{"formula": "α-cristobalite SiO2(101) slab bearing 4.9 single silanols (≡Si-OH) per square nanometer of surface", "case": "band of the Si-O stretch of OH bonded to Si (2 modes per cell) at the reacting site after the step Hf-O-H* + InMe3 → Hf-O-InMe2* + CH4 (earlier: HfCl4 binds at O-H and loses Cl as HCl, then H2O replaces the grafted group's Cl with OH, releasing HCl (three times)), 1.6 nm² supercell", "xc": "r2SCAN+rVV10", "remark": "not checked against measurements; the product may have lower forms", "infrared intensity (per cell, field normal to the surface) [km/mol]": 110}
{"formula": "Si(100)-(2×1), with one H on each dimer atom", "case": "band of the bend of CH bonded to two C (the 6th highest in wavenumber of 7 such; one mode per cell) at the reacting site after the step Si-H* + CoCp2 → Si-C5H5* + CoH(C5H5), 1.2 nm² cell", "xc": "r2SCAN+rVV10", "remark": "not checked against measurements; the product may have lower forms", "infrared intensity (per cell, field normal to the surface) [km/mol]": 47}